crystal	case	functional	remark	result
α-cristobalite SiO2(101) with a single-silanol density of 4.9 nm⁻²	band of the bend of OH bonded to Sn (mixed with the bend of OH bonded to Si; one mode per cell) at the reacting site after the step Sn-O-H* + HfCl4 → Sn-O-HfCl3* + HCl (earlier: SnCl4 binds at O-H and loses Cl as HCl, then H2O replaces the grafted group's Cl with OH, releasing HCl (three times)), slab model with a cell area of 1.6 nm²	PBEsol	not checked against measurements; the product may have lower forms; rough, from few k-points	IR intensity per cell summed over both in-plane directions 200 km/mol
OH/Si(111) at 1 ML coverage (one OH atop each surface Si)	band of the O-H stretch of OH bonded to Si (one mode per cell) at the reacting site after the step O-H* + MoO2Cl2 → O-MoO2Cl* + HCl, slab model with a cell area of 1.2 nm²	r2SCAN+rVV10	not checked against measurements; an idealized termination; the product may have lower forms	IR intensity per cell with the field normal to the surface 12 km/mol
β-Si3N4(0001) with 6.0 NH2 and 6.0 NH per nm²	band of the antisymmetric Hf-N stretch of NH2 bonded to Hf (mixed with the motion of the slab's own bonds; the higher in wavenumber of 2 such; one mode per cell) at the reacting site after the step N-H* + N-Hf(NH2)3* → (N)2Hf(NH2)2* + NH3 (earlier: HfCl4 binds at N-H and loses Cl as HCl, then NH3 replaces the grafted group's Cl with NH2, releasing HCl (three times)), 1.5 nm² cell	r2SCAN+rVV10	not checked against measurements; the product may have lower forms; less sure, as it couples to atoms that were held	IR intensity per cell with the field normal to the surface 2.3 km/mol
clean Ru(0001) surface	band of the C-C stretch of CH bonded to two C and Ru (mixed with the bend of CH bonded to two C and Ru; the 4th highest in wavenumber of 4 such; one mode per cell) at the reacting site after the step aniline → NHPh* + H* (aniline dissociates at a bond to H), slab model with a cell area of 1.0 nm²	rev-vdW-DF2	not checked against measurements; the product may have lower forms	IR intensity per cell with the field normal to the surface 1.4 km/mol